{"compound": "VSe5", "space_group": "C2", "method": "r2SCAN+rVV10", "ΔEf [eV per atom]": -0.33}
{"compound": "Pd2SeS", "space_group": "Pmc2_1", "method": "r2SCAN+rVV10", "ΔEf [eV per atom]": -0.42}
{"compound": "patronite vanadium tetrasulphide", "method": "r2SCAN+rVV10", "ΔEf [eV per atom]": -0.66}
{"compound": "Re4La2SrO12", "space_group": "Pmm2", "method": "HSE06 hybrid DFT", "ΔEf [eV per atom]": -2.08}